Ti-Ta-Mo compound TiTaMo3 (Fmm2, orthorhombic) by HSE06 (remark: doubtful: it includes the strain energy of another functional's geometry) -> enthalpy of formation -0.05 eV/atom